Ba1 Gd1 I1 O6 [P312, #149] / r²SCAN+SOC / largest single-site spin moment (m_max): 6.686 μB / magnitude of the largest atomic orbital magnetic moment: 0.006 μB